Simulation summary

Q: What does ωB97X-D3(BJ) give for the reactant-complex minimum on the gas-phase potential energy surface for the protolysis RuF5 + (CH3)2NNH2 → Ru(CH3N(CH3)NH)F4 + HF (quartet) (remark: spin-contaminated)?
A: The Ru-F distance (bond that the reaction breaks) is 2.07 Å, the Ru-F Mayer bond order (bond that the reaction breaks) is 0.50, the H-N distance (bond that the reaction breaks) is 1.04 Å, the H-N Mayer bond order (bond that the reaction breaks) is 0.88, the Ru-N distance (bond that the reaction forms) is 3.48 Å and the Ru-N Mayer bond order (bond that the reaction forms) is 0.00.

Q: What does ωB97X-D3(BJ) give for the reactant complex of the gas-phase protolysis RuOF4 + (CH3)3CNH2 → RuO((CH3)3CNH)F3 + HF (singlet)?
A: The Ru-F distance (bond that the reaction breaks) is 1.87 Å, the Ru-F Mayer bond order (bond that the reaction breaks) is 0.78, the H-N distance (bond that the reaction breaks) is 1.02 Å, the H-N Mayer bond order (bond that the reaction breaks) is 0.94, the Ru-N distance (bond that the reaction forms) is 2.13 Å and the Ru-N Mayer bond order (bond that the reaction forms) is 0.60.